Simulation summary

PBEsol run on Ni3Al (Pm-3m), L12 structure, in shear on (111) along [1-10], other stresses relaxed finished: net magnetic moment of the 4-atom cell under a shear strain of 16.2% = 0.00 μB, net magnetic moment of the 4-atom cell under a shear strain of 17.5% = 0.00 μB, net magnetic moment of the 4-atom cell under a shear strain of 19.2% = 0.00 μB, net magnetic moment of the 4-atom cell under a shear strain of 21% = 0.00 μB
HSE06 run on ZrHfO₄ (P2₁, no. 4), argon in an interstitial position (Arᵢ), ordered alloy, elemental reference states for all atomic chemical potentials (remark: a lower state may be missing; not checked against measurements) finished: formation energy (EF = Eg/2) = 7.29 eV, stable charge state q at midgap EF = 0.00 e, defect formation energy ΔHD,q (q = 0, EF = EV) = 7.29 eV
r²SCAN+rVV10 run on wurtzite-structure GaN containing 16.7 at.% calcium and 8.33 at.% niobium relative to total cations, zero stress, one Ga₃₆Ca₈Nb₄N₄₈ special quasirandom structure (SQS) finished: effective coordination number of Nb = 3.9
LAK on r²SCAN geometries run on amorphous In-Ga-Zn-O (In:Ga:Zn = 1:4:1), O atom (bonded to 1 In and 2 Ga; 3.20 Å from the defect) at an O vacancy (charge +2; the missing O was bonded to 3 Ga; nearest metals Ga at 2.4 Å, Ga at 2.8 Å, Ga at 2.9 Å, Ga at 3.2 Å and Ga at 3.3 Å) (remark: such values missed their lab check; a learned potential made the glass; includes a lasting rearrangement of the glass) finished: C_Q (e²qQ/h) of ¹⁷O = 4.89 MHz
harmonic transition-state theory on RPBE//rev-vdW-DF2 run on the reaction SiH2OC(CH3)(CHC(CH3)(O))* → acac* + SiH2* on Ru(10-11), acac: acetylacetonate (remark: the barrier may be too low, as DFT didn't follow the whole path) finished: log₁₀ of the forward rate constant kf (s⁻¹) at 200 °C = 12.5, log₁₀ of the forward rate constant kf (s⁻¹) at 300 °C = 12.6, log₁₀ of the forward rate constant kf (s⁻¹) at 400 °C = 12.7
RPBE//rev-vdW-DF2 run on N₂H₄* → 2 NH₂* on Mo(110) with 2.3 EtCp/nm² preadsorbed, slab cell with a surface area of 1.75 nm² finished: activation energy (Ea) relative to the adsorbed reactant state = 0.76 eV, reverse reaction barrier with respect to separately adsorbed products = 2.83 eV
PBEsol on HSE06 geometries run on wurtzite AlN, lithium dopant on an aluminum site next to a boron dopant on an aluminum site (Li_{Al}–B_{Al}), charge -1, spin 1/2, about C1 symmetry, nucleus: Al with 4 N at 1.87 to 1.95 Å, 1.95 Å from the atom with the most spin finished: aluminum-27 nuclear quadrupole coupling eQV_zz/h = 4.87 MHz, Voronoi atomic spin population ρ = 0.000 electrons
PBE0-D3(BJ)//ωB97X-D3(BJ) run on gas-phase ligand-exchange reaction WH₃Cl₃ + BH₃ → WH₄Cl₂ + BH₂Cl (remark: not checked against measurements) finished: ΔrH(298 K) = 7.3 kJ mol⁻¹